Calculated properties

compound; system; method; remark; result
gaseous Ta(NtBu)(NEtMe)2; name: (tert-butylimido)bis(ethylmethylamido)tantalum; PBE0-D3(BJ)//ωB97X-D3(BJ); not checked against measurements; "IE_v 6.26 eV; IP_ad (cation rearranges during geometry optimization) 5.54 eV; electron affinity at the fixed neutral geometry 0.32 eV; adiabatic electron affinity 0.43 eV; anion vertical detachment energy 0.45 eV"
gaseous InBr2I; name: dibromoiodoindium; ωB97M-V//ωB97X-D3(BJ); not checked against measurements; "IE_v 9.99 eV; IP_ad 9.70 eV; adiabatic electron affinity 2.44 eV"
gaseous WO2(OH)2; name: dihydroxodioxotungsten; r2SCAN-D4//ωB97X-D3(BJ); not checked against measurements; "IE_v 10.94 eV; IP_ad 10.50 eV; adiabatic electron affinity 0.91 eV; anion vertical detachment energy 2.29 eV"
gaseous SnMe(OH)3; name: trihydroxo(methyl)tin; ωB97M-V//ωB97X-D3(BJ); not checked against measurements; "IE_v 10.82 eV; IP_ad 9.98 eV; adiabatic electron affinity 0.44 eV; anion vertical detachment energy 2.05 eV"
gaseous InEt; name: ethylindium; r2SCAN-D4//ωB97X-D3(BJ); not checked against measurements; "IE_v 7.07 eV; IP_ad 6.78 eV; electron affinity at the fixed neutral geometry 0.30 eV"
gaseous ZrCl(NH2)3; name: triamidochlorozirconium; ωB97M-V//ωB97X-D3(BJ); not checked against measurements; "IE_v 9.64 eV; IP_ad 8.68 eV"
gaseous Ru(cod)(CO)3; name: tricarbonyl(1,5-cyclooctadiene)ruthenium; B2GP-PLYP-D3(BJ)//ωB97X-D3(BJ); not checked against measurements; "IE_v 7.85 eV; IP_ad 7.01 eV; adiabatic EA (anion rearranges during geometry optimization) 0.50 eV; vertical detachment energy of the rearranged anion 1.74 eV"
gaseous c-C5F8; name: octafluorocyclopentene; r2SCAN-D4//ωB97X-D3(BJ); this method's mean absolute error is over its lab check's limit; "IE_v 11.16 eV; adiabatic electron affinity 0.99 eV"